Computed values

Within r2SCAN, Co9WTa2 [P4/mmm] is found to have a resistivity times mean free path along worst axis of 23.3 ×10⁻¹⁶ Ω m² and a spin polarisation of current of -25 %.

Within r2SCAN, Ta2HfN4 [Cmcm] is found to have a resistivity times mean free path along worst axis of 23.4 ×10⁻¹⁶ Ω m².

Within r2SCAN, EuPb2AtF5 [P4/nmm] is found to have a resistivity times mean free path along worst axis of 476 ×10⁻¹⁶ Ω m² and a spin polarisation of current of 5 %.

Al4NiGdGe2 [R-3m] was studied in r2SCAN, where its resistivity times mean free path along worst axis equals 91.4 ×10⁻¹⁶ Ω m².

Ni2Gd3 [C2/m] was studied in r2SCAN, where its resistivity times mean free path along worst axis equals 29.7 ×10⁻¹⁶ Ω m² and its spin polarisation of current equals 2 %.

Pr2Co6Al19 [C2/m] was studied in r2SCAN, where its resistivity times mean free path along worst axis equals 98.7 ×10⁻¹⁶ Ω m².

Within r2SCAN, PtRhNi2 [P4/mmm] is found to have a resistivity times mean free path along worst axis of 8.09 ×10⁻¹⁶ Ω m² and a spin polarisation of current of 20 %.

Hf5YN6 [C2/m] was studied in r2SCAN, where its resistivity times mean free path along worst axis equals 9.84 ×10⁻¹⁶ Ω m².